Simulation summary

r²SCAN gives PbSnSeTe in Amm2 (+1% biaxial strain in the (010) plane) (remark: doubtful: the gap is so narrow that the bands may be crossed or inverted) a calculated smallest direct gap of 0.668 eV.
rev-vdW-DF2 predicts that tetradymite-type Bi2Te2Se (+5.4% shear strain between [11-20] and [1-100]) has an energy relative to the unstrained cell of 8.162 meV/atom and a shear stress of 1.424 GPa.
GGA-PBEsol predicts that Rb2PbZnF6 in Fm-3m (at 7.5 GPa) has a lowest optical phonon at the zone centre (negative if imaginary) of -92.31 cm⁻¹, a mean electronic relative permittivity of 2.818, a long-wavelength refractive index (mean over directions) of 1.679 and a birefringence (extraordinary less ordinary index) of 0.000.
r²SCAN predicts that CaCo2SiSn in I4mm has a volume of 17.1 Å³ per atom.